First-principles data

## Sn2AuPdLa (#129), (1 0 0) facet, 9.2 Å film
r²SCAN results
average DOS within approximately ±0.2 eV of the Fermi level: 0.560 states/eV per atom

## MoNaF6 (#225)
optB88-vdW results
average DOS within approximately ±0.2 eV of the Fermi level: 0.991 states/eV per atom
spin polarization ratio near the Fermi energy: 100 %
highest spin moment of any atom: 0.783 μB

## Ga3Al2N3P2 (R3m)
r²SCAN results
average DOS within approximately ±0.2 eV of the Fermi level: 0.060 states/eV per atom

## CuHf3C (#63), (1 1 0) facet, 9.5 Å film
PBEsol results
average DOS within approximately ±0.2 eV of the Fermi level: 0.751 states/eV per atom